First-principles data

According to DFT-PBEsol, Y substituting for Ca in cubic CaSiO3 perovskite [Pm-3m] (12.5% Y) has a calculated HOMO-LUMO gap of 0.000 eV.

At the N12 level, In5AlNP5 [P1] shows a calculated HOMO-LUMO gap of 0.000 eV.

At the WC level, $\mathrm{K_{Bi}}$ in rhombohedral bismuth iron oxide (sublattice concentration 1/8) shows a calculated HOMO-LUMO gap of 0.148 eV.

At the DD-RSH-CAM level, $\mathrm{P_{S}}$ (1-fold site) in Bi$_2$OS$_2$ [P4/nmm, No. 129] (25% P substitution) (remark: doubtful: the moment doesn't fit the electron count, so bands are partly filled on this k-mesh) shows a calculated HOMO-LUMO gap of 0.000 eV, a total spin moment m$_s$ of the cell of 0.750 μB and a largest single-site spin moment (m$_{max}$) of 0.284 μB.

According to HSE06+D3(BJ), As substituting for Se (site 1 of 2) in CuSe2Br [P21/c] (1 in 16) has a calculated HOMO-LUMO gap of 0.965 eV, a total spin moment m$_s$ of the cell of 1 μB and a largest single-site spin moment (m$_{max}$) of 0.282 μB.

According to sX-LDA, Cr substituting for Si in SiN2 [Pa-3] (1 in 16) has a calculated HOMO-LUMO gap of 0.316 eV, a total spin moment m$_s$ of the cell of 2 μB and a largest single-site spin moment (m$_{max}$) of 2.801 μB.

At the DFT-PBEsol level, Ga5Al2P4Sb3 [Cm] shows a calculated HOMO-LUMO gap of 0.000 eV.

According to DFT-HSE06, $\mathrm{Ti_{Nb}}$ (site 2 of 4) in TaNb$_7$As$_3$P$_5$ [C2, No. 5] (sublattice concentration 1/14) has a calculated HOMO-LUMO gap of 0.000 eV.

According to DFT-HSE06, $\mathrm{Pb_{Bi}}$ (site 2 of 3) in BaSrMg$_2$Bi$_4$ [I4mm, No. 107] (sublattice concentration 1/20) (remark: doubtful: the moment doesn't fit the electron count, so bands are partly filled on this k-mesh) has a calculated HOMO-LUMO gap of 0.000 eV, a total spin moment m$_s$ of the cell of 0.500 μB and a largest single-site spin moment (m$_{max}$) of 0.032 μB.

According to DFT (LDA), $\mathrm{Zn_{Cu}}$ in CuHg$_2$InS$_4$ [Pmn2$_1$, No. 31] (sublattice concentration 1/4) has a calculated HOMO-LUMO gap of 0.000 eV.

At the DFT-HSE06 level, a vanadium substitutional on Sb in chalcostibite copper antimony disulphide (sublattice concentration 1/8) shows a calculated HOMO-LUMO gap of 1.139 eV, a total spin moment m$_s$ of the cell of 2 μB and a largest single-site spin moment (m$_{max}$) of 1.980 μB.

At the DFT-PBEsol level, $\mathrm{As_{Si}}$ (site 5 of 7) in Si$_{11}$C [Pmm2, No. 25] (sublattice concentration 1/44) shows a calculated HOMO-LUMO gap of 0.000 eV.

At the DFT (LDA) level, BaPtTe [P6$_3$/mmc, No. 194] shows a calculated HOMO-LUMO gap of 0.000 eV.

According to optB88-vdW, Ru substituting for Lu in M-type LuTaO4 [C2/c] (1 in 4) has a calculated HOMO-LUMO gap of 0.152 eV.

At the RS-DDH level, neutral $\mathrm{V_{H}}$ (site 1 of 2) in LiH$_3$O$_2$ [C2/m, No. 12] (cell size N$_{atoms}$ = 48) shows a calculated HOMO-LUMO gap of 5.699 eV, a total spin moment m$_s$ of the cell of 1 μB and a largest single-site spin moment (m$_{max}$) of 0.362 μB.

At the DFT-PBEsol level, neutral $\mathrm{V_{Sb}}$ (site 8 of 8) in In$_5$Ga$_3$Sb$_8$ [P1, No. 1] (cell size N$_{atoms}$ = 32) shows a calculated HOMO-LUMO gap of 0.000 eV.

According to r2SCAN+D3(BJ), $\mathrm{Cl_{S}}$ (site 2 of 4) in SnW$_2$MoS$_8$ [P$\bar{6}$m2, No. 187] (sublattice concentration 1/24) has a calculated HOMO-LUMO gap of 0.000 eV.

According to DFT (LDA), OsClBr$_3$ [Cc, No. 9] (remark: doubtful: the moment doesn't fit the electron count, so bands are partly filled on this k-mesh) has a calculated HOMO-LUMO gap of 0.000 eV.

At the BEEF-vdW level, $\mathrm{Y_{Ba}}$ in BaAuSb [P6$_3$/mmc, No. 194] (sublattice concentration 1/8) shows a calculated HOMO-LUMO gap of 0.000 eV.

According to DFT-PBEsol, $\mathrm{Bi_{S}}$ in Ag$_2$CdSnS$_4$ [I$\bar{4}$2m, No. 121] (sublattice concentration 1/16) has a calculated HOMO-LUMO gap of 0.000 eV.

At the GAM level, neutral $\mathrm{V_{S}}$ (next to 2 Sn and 1 Ti) in HfTi$_2$SnS$_8$ [P2/m, No. 10] (cell size N$_{atoms}$ = 24) shows a calculated HOMO-LUMO gap of 0.000 eV.

According to DFT-HSE06, a neutral P vacancy (site 1 of 2) in RbNaMg2P2 [P4mm] (24-atom cell) has a calculated HOMO-LUMO gap of 0.000 eV.

According to rVV10, neutral $\mathrm{V_{O}}$ in MgScNO [P4/mmm, No. 123] (cell size N$_{atoms}$ = 32) has a calculated HOMO-LUMO gap of 0.163 eV.

According to optB88-vdW, Li substituting for Mo in 2H-MoS2 [P63/mmc] (1 in 8) has a calculated HOMO-LUMO gap of 0.000 eV.

At the DFT-HSE06 level, $\mathrm{Ge_{Zn}}$ in chalcopyrite zinc tin diarsenide [I$\bar{4}$2d, No. 122] (sublattice concentration 1/8) shows a calculated HOMO-LUMO gap of 0.000 eV.

At the rVV10 level, neutral $\mathrm{V_{N}}$ (next to 6 Sc) in YSc$_4$AlN$_6$ [Pm, No. 6] (cell size N$_{atoms}$ = 24) shows a calculated HOMO-LUMO gap of 0.000 eV.

According to DFT-PBEsol, $\mathrm{As_{Se}}$ (site 3 of 3) in K$_2$TeSe$_3$ [P2$_1$/c, No. 14] (sublattice concentration 1/12) has a calculated HOMO-LUMO gap of 0.000 eV.

At the DFT-PBEsol level, $\mathrm{Bi_{Sn}}$ (site 1 of 2) in Si$_3$Ge$_2$Sn [Pmm2, No. 25] (sublattice concentration 1/4) shows a calculated HOMO-LUMO gap of 0.000 eV.

At the DFT-r2SCAN level, neutral $\mathrm{Sr_{i}}$ in Ba$_2$SrBr$_6$ [P31m, No. 157] (cell size N$_{atoms}$ = 27) (remark: doubtful) shows a calculated HOMO-LUMO gap of 0.071 eV.

At the DFT (LDA) level, Cl substituting for Te (site 4 of 5) in Hg3Zn2Te5 [Cm] (1 in 15) shows a calculated HOMO-LUMO gap of 0.000 eV.

At the MS1 level, $\mathrm{Pb_{Mn}}$ in CsMnTe$_2$ [P$\bar{1}$, No. 2] (sublattice concentration 1/8) (remark: doubtful: the moment doesn't fit the electron count, so bands are partly filled on this k-mesh) shows a calculated HOMO-LUMO gap of 0.000 eV.

According to DFT-PBEsol, $\mathrm{Sn_{Cr}}$ in MnZnCr$_4$S$_8$ [I$\bar{4}$m2, No. 119] (sublattice concentration 1/8) has a calculated HOMO-LUMO gap of 0.000 eV.